DFT results

Crystal, Symmetry, Theory, Result
IrPd3B2, C2/m, r²SCAN, C44 39.6 GPa; C55 40.3 GPa; C66 112 GPa; C15 -19.6 GPa; C25 -6.7 GPa; C35 13.8 GPa
Li2TlTaS4, I-42m, r²SCAN, computed minimum direct energy gap 2.35 eV; computed band gap with SOC 2.29 eV
Li2YScSe4, P2/m, r2SCAN shifted to the HSE06 gap, computed absorption onset relative to the band gap 0.89 eV; direct absorption edge (α = 10 μm⁻¹) 3.26 eV; α_dir(589 nm) 0.00 per μm; photovoltaic efficiency limit of a 0.5 μm film from direct optical transitions 5.7 %
Ca2LaPtO6, P21/c, HSE, computed minimum direct energy gap 1.01 eV